Calculated properties

At the PBE0-D3(BJ) level, the gas-phase reaction Ir(thd)(chd) → Ir(chd) + thd (chd: 1,3-cyclohexadiene, thd: 2,2,6,6-tetramethyl-3,5-heptanedionato) shows a Ir-O distance to the leaving ligand in the reactant of 2.022 Å, a total Wiberg-Mayer bond order to the leaving ligand of 0.78, a Bader charge on the leaving ligand in the reactant of -0.62 e and an electronic dissociation energy to unrelaxed fragments of 593 kJ/mol.